DFT results

Within r2SCAN, a molybdenum-on-zirconium substitution in Zr2VFe3 in R-3m, #166 (1/8 substitution) (remark: doubtful) is found to have a length of lattice vector a of 5.066 Å, a lattice constant c of 12.23 Å, an average distance from the dopant site to its 16 nearest neighbors of 2.959 Å and a change in cell volume per atom of -1.718 %.